r²SCAN+rVV10 gives C15H23NO (C2) a b-axis electron effective mass of 1.9 mₑ and an electron m* at 4° relative to the a axis of 15 mₑ.

r²SCAN+rVV10 predicts that Cu1 K1 Te1 (P6₃/mmc) has an in-plane electron effective mass m*ab of 0.12 mₑ and a conduction-band effective mass along c of 0.41 mₑ.

DFT (r2SCAN) gives Cu1 Na1 Se5 Zr2 (Cmcm) an electron m* (∥ a) of 0.28 mₑ, a conduction-band effective mass along c of 3.7 mₑ and a b-axis electron effective mass of 13 mₑ.

r²SCAN+rVV10 predicts that Rb5 S5 U1 (C2/m) has a b-axis electron effective mass of 2.4 mₑ.

DFT (r2SCAN) gives Rb3K2AtO6 (C2/m) a conduction-band effective mass at 9° from the normal to the (001) plane of 0.68 mₑ, an electron m* at 9° relative to the a axis of 0.78 mₑ and a b-axis electron effective mass of 0.83 mₑ.

DFT (r2SCAN) predicts that sodium lithium carbonate (P-6) has an in-plane electron effective mass m*ab of 0.78 mₑ and a conduction-band effective mass along c of 0.53 mₑ.

DFT (r2SCAN) predicts that Ba1 Be1 O4 Ti1 (Cm) has a me* (17° from [001]) of 1.5 mₑ, a CB effective mass me* at 17° from the a* direction of 2.1 mₑ and a b-axis electron effective mass of 2.8 mₑ.

DFT (r2SCAN) gives Bi2 Ni4 Sb2 Zr3 (I-42m) an in-plane electron effective mass m*ab of 1.4 mₑ and a conduction-band effective mass along c of 0.47 mₑ.

r²SCAN+rVV10 gives Rb4GaBr5 (I4) a conduction-band effective mass along c of 0.24 mₑ.

DFT (r2SCAN) predicts that Cs1 Mo1 O4 Rb1 (P2₁/m) has a b-axis electron effective mass of 4.7 mₑ, a CB effective mass me* at 17° from the a* direction of 6.9 mₑ and a me* (17° from [001]) of 9.8 mₑ.

DFT (r2SCAN) gives O6 P1 Sr1 V1 (P2₁/c) a b-axis electron effective mass of 9.8 mₑ, an electron m* at 41° relative to the a axis of 11 mₑ and a conduction-band effective mass at 41° from the normal to the (001) plane of 22 mₑ.

r²SCAN+rVV10 gives Na1 Pa3 Rb4 Se8 (R-3m) an in-plane electron effective mass m*ab of 6.1 mₑ and a conduction-band effective mass along c of 5.6 mₑ.

DFT (r2SCAN) predicts that rubidium hexafluorozirconate (P-3m1) has an in-plane electron effective mass m*ab of 13 mₑ and a conduction-band effective mass along c of 4.1 mₑ.

r²SCAN+rVV10 predicts that Ba11Ta6S26 (P1) has an electron m* at 6° relative to the a axis of 0.45 mₑ, a conduction-band effective mass at 6° to the b direction of 0.54 mₑ and a conduction-band effective mass at 2° from the normal to the (001) plane of 1.2 mₑ.

r²SCAN+rVV10 gives C₉H₁₇NO₃ (P-1) a conduction-band effective mass at 9° from [11−1] of 3.1 mₑ, a conduction-band effective mass at 19° from [1−11] of 3.8 mₑ and a conduction-band effective mass at 10° from [011] of 22 mₑ.

r²SCAN+rVV10 predicts that C24H30N6O6S4 (P-1) has an electron m* at 2° relative to the a axis of 2.4 mₑ and a conduction-band effective mass at 7° to the b direction of 25 mₑ.